Computed values

Sr2AgZn (Amm2, No. 38), (010) facet, 9.1 Å film | optB88-vdW | electron work function 1.87 eV